DFT results

Q: What does GGA-PBEsol give for in-plane migration of the substitutional Zr plus Ru-site vacancy pair along the Σ3 (112)[1-10] symmetric tilt boundary of RuAl with the CsCl structure (remark: not checked against measurements)?
A: The segregation energy from the same defect in bulk RuAl (negative if bound) is -1.21 eV.